First-principles data

crystal, symmetry, system, method, remark, result
tetragonal Sc2PdRh, P4/mmm, -, PET-OMAD-S (machine-learned potential), -, shear modulus (Hill average) 39.70 GPa; Young's modulus (Hill average) 107.7 GPa; elastic constant C11 161.8 GPa; elastic constant C12 105.2 GPa; elastic constant C13 108.0 GPa; elastic constant C33 159.6 GPa
CaPtP, I41md, -, MACE-MPA-0 (machine-learned potential), -, volume 20 Å³ per atom
rhombohedral SbRuO3, R3c, -, CHGNet 0.3.0 (machine-learned potential), doubtful: it relaxed to a cell whose proportions differ from the given one's by over 8%, volume 12 Å³ per atom
tetragonal CsKHgO2, I4mm, -, AM05, -, energy of formation -1.1 eV per atom
tetragonal YCuBC, P4/nmm, -, PET-OMat-S (machine-learned potential), without LO-TO splitting, top optical phonon 1251 cm⁻¹
tetragonal Sc4TiNbIn6, I4/mmm, -, PBEsol, doubtful: two programs disagree under PBEsol, density of states within about 0.4 eV of the Fermi level 0.684 states/eV per atom
beta-ZrSi, -, -, WC, -, density of states within about 0.2 eV of the Fermi level 0.291 states/eV per atom
rhombohedral Ag2CdSnBr6, R3, -, PBEsol, -, volume 28 Å³ per atom
tetragonal Cs2HgSiSe4, I-4, -, PBEsol, -, shear modulus (Hill average) 7.81 GPa; Young's modulus (Hill average) 21.08 GPa; elastic constant C11 43.36 GPa; elastic constant C12 27.87 GPa; elastic constant C13 15.41 GPa
hexagonal CrRh2, P6_3/mmc, -, SCAN+rVV10, -, energy of formation 0.0 eV per atom
tetragonal Cs4TlI4Cl, I4, +1.6% uniaxial strain along [100], HSE06, -, lattice constant c 7.764 Å; density 3.869 g/cm³; mean distance to the nearest neighbour 3.468 Å; shortest distance from Tl to its first shell of neighbours 3.000 Å; longest distance from Tl to its first shell of neighbours 3.000 Å; mean transverse strain -0.383 %
rhombohedral Cu4SiP, R-3m, -, optB88-vdW, -, energy of formation 0.0 eV per atom